The (110) surface of AgSnSb [F-43m] (4.8 Å film) was studied in LAK (remark: doubtful: it includes the strain energy of another functional's geometry), where its surface energy equals 0.28 J/m2.
Within GAM, trigonal ordered Mg0.25Zn0.75Te(11-20) surface [P3m1] (slab thickness = 4.3 Å) (remark: doubtful: it includes the strain energy of another functional's geometry) is found to have a surface energy of 0.13 J/m2.
Within PET-OMat-S (machine-learned potential), orthorhombic Zn2Ir3Fe(010) surface [Cmmm] (slab thickness = 19.0 Å) is found to have a surface energy of 2.07 J/m2.
tetragonal TlAgI2(101) surface [I4/mcm] (slab thickness = 11.1 Å) was studied in PBEsol, where its surface energy equals 0.12 J/m2.
The (11-20) surface of Ir3Co4 [R-3m] (6.6 Å film) was studied in r2SCAN, where its surface energy equals 2.57 J/m2.
Within HSE06, orthorhombic strontium peroxide(100) surface [Immm] (slab thickness = 10.5 Å) is found to have a surface energy of 0.82 J/m2.
The (11-20) surface of KCdBiCl6 [P312] (10.4 Å film) was studied in MACE-MPA-0 (machine-learned potential), where its surface energy equals 0.17 J/m2.
Within PBEsol+SOC, the (11-20) surface of Li2UN2 [P-3m1] (5.2 Å film) (remark: doubtful) is found to have a surface energy of 1.38 J/m2.
Within r2SCAN, tetragonal YGeS(101) surface [P4/nmm] (slab thickness = 17.2 Å) is found to have a surface energy of 0.86 J/m2.
Within HSE06, monoclinic PtZr2Ge(100) surface [P2_1/m] (slab thickness = 10.2 Å) (remark: doubtful: it includes the strain energy of another functional's geometry) is found to have a surface energy of 1.78 J/m2.
tetragonal ordered Hf0.75Zr0.25C(110) surface [P4/mmm] (slab thickness = 9.2 Å) was studied in HISS (remark: doubtful: it includes the strain energy of another functional's geometry), where its surface energy equals 1.92 J/m2.
Within r²SCAN+SOC, rhombohedral InY2P(11-20) surface [R-3m] (slab thickness = 5.8 Å) is found to have a surface energy of 1.23 J/m2.
Within SG4, orthorhombic Al3CuPt4(100) surface [Fmmm] (slab thickness = 9.9 Å) (remark: doubtful: it includes the strain energy of another functional's geometry) is found to have a surface energy of 2.02 J/m2.
tetragonal Bi3InTe4(100) surface [I4/mmm] (slab thickness = 9.6 Å) was studied in r2SCAN, where its surface energy equals 0.19 J/m2.
Measurements on Ta (Im-3m) find a mean surface energy of 2.5 J/m² (at the melting point). The (311) surface of Ta [Im-3m] (4.5 Å film) was studied in PBEsol, where its surface energy equals 2.99 J/m2.
Within HSE06, rhombohedral BiIn5(10-10) surface [R32] (slab thickness = 6.6 Å) (remark: doubtful: it includes the strain energy of another functional's geometry) is found to have a surface energy of 0.32 J/m2.
orthorhombic GaB4As5(100) surface [Imm2] (slab thickness = 3.5 Å) was studied in HISS (remark: doubtful: it includes the strain energy of another functional's geometry), where its surface energy equals 0.90 J/m2.
Within HSE06, hexagonal GaBa(11-20) surface [P6_3/mmc] (slab thickness = 8.4 Å) (remark: doubtful: it includes the strain energy of another functional's geometry) is found to have a surface energy of 0.55 J/m2.
The (10-11) surface of Ir2Cu3 [R-3m] (9.2 Å film) was studied in SOGGA (remark: doubtful: it includes the strain energy of another functional's geometry), where its surface energy equals 2.63 J/m2.
Within EAM (force field), tetragonal Ni5Pt4(100) surface [I4/mmm] (slab thickness = 15.6 Å) is found to have a surface energy of 2.54 J/m2.
hexagonal ordered Zr0.5Ti0.5B2(11-20) surface [P6/mmm] (slab thickness = 9.3 Å) was studied in PBEsol, where its surface energy equals 4.06 J/m2.
Within LDA, the (10-10) surface of LaPd2Ga [P63/mmc] (11.4 Å film) (remark: doubtful: it includes the strain energy of another functional's geometry) is found to have a surface energy of 1.65 J/m2.
tetragonal SnGaAg2Ba(100) surface [P4/nmm] (slab thickness = 11.8 Å) was studied in r2SCAN, where its surface energy equals 0.72 J/m2.
rhombohedral ordered In0.75Ga0.25P0.25Sb0.75(11-20) surface [R3m] (slab thickness = 11.1 Å) was studied in MACE-MPA-0 (machine-learned potential), where its surface energy equals 0.39 J/m2.